First-principles data

formula	space group	case	theory	remark	result
BN	F-43m	vacancy of B next to interstitial H, charge -1, spin 1/2, about Cs symmetry, nucleus: B with 4 N at 1.49 to 1.60 Å, 3.06 Å from the atom with the most spin, mean of 2 alike	DD-PBE0 on HSE06 geometries	-	isotropic ¹¹B hyperfine coupling a -3.11 MHz; axial ¹¹B hyperfine coupling b (A∥ = a + 2b) 0.63 MHz; quadrupole coupling eQVzz/h of ¹¹B -1.09 MHz; net spin on the atom (in its Voronoi cell) -0.002 electrons
4H-CSi	P6_3mc	B-F pair (B_Si–F_C), 4H polytype, charge +1, spin 1/2, on the hexagonal site of Si and the quasi-cubic site of C, about C1 symmetry, nucleus: B with 3 C at 1.63 to 1.64 Å, part of the defect, 3.68 Å from the atom with the most spin	DD-PBE0 on HSE06 geometries	this charge is never the stable one	isotropic ¹¹B hyperfine coupling a 6.32 MHz; axial ¹¹B hyperfine coupling b (A∥ = a + 2b) 3.40 MHz; quadrupole coupling eQVzz/h of ¹¹B 3.98 MHz; net spin on the atom (in its Voronoi cell) 0.051 electrons
sinoite (N2OSi2)	-	B-N pair (B_Si–N_O), charge 0, spin 1, about C1 symmetry, nucleus: B with 4 N at 1.55 to 1.59 Å, part of the defect, 1.59 Å from the atom with the most spin	DD-PBE0 on HSE06 geometries	-	isotropic ¹¹B hyperfine coupling a -16.0 MHz; axial ¹¹B hyperfine coupling b (A∥ = a + 2b) 2.48 MHz; quadrupole coupling eQVzz/h of ¹¹B 1.04 MHz; net spin on the atom (in its Voronoi cell) -0.026 electrons
MgO	-	B-Sc pair (B_Mg–Sc_Mg), charge -1, spin 1/2, about Cs symmetry, nucleus: B with 1 O at 1.37 Å, 2 Mg at 2.33 Å and 1 Sc at 2.38 Å, part of the defect and with the most spin	hybrid DFT (HSE06)	in a test radical the isotropic part was over 25% off the all-electron value	isotropic ¹¹B hyperfine coupling a 247 MHz; axial ¹¹B hyperfine coupling b (A∥ = a + 2b) 37.2 MHz